First-principles data

When an In atom (neighbours O at 2.02, 2.12, 2.12, 2.20 and 2.43 Å; nearest metal In at 3.02 Å; 5.57 Å from the defect) at an O vacancy holding one H (charge 0; as H on metal; the missing O was bonded to 1 In, 1 Ga and 1 Zn; nearest metals Zn at 1.4 Å, Ga at 2.0 Å, In at 3.0 Å, In at 3.2 Å and Ga at 3.3 Å) in InGaZnO$_4$ quenched into the amorphous state at 270 K ps⁻¹ is calculated with r²SCAN (remark: not checked against measurements; a learned potential made the glass; it may ionize in a larger cell; this method's Ga and In couplings were 30 to 70% too small in two measured radicals; the isotropic part lacks core polarization; this form is never the stable one in HSE06), the isotropic ¹¹⁵In hyperfine coupling is 71.5 MHz, the principal ¹¹⁵In hyperfine value (smallest in size) is 70.5 MHz, the principal ¹¹⁵In hyperfine value (middle in size) is 70.7 MHz and the principal ¹¹⁵In hyperfine value (largest in size) is 73.4 MHz.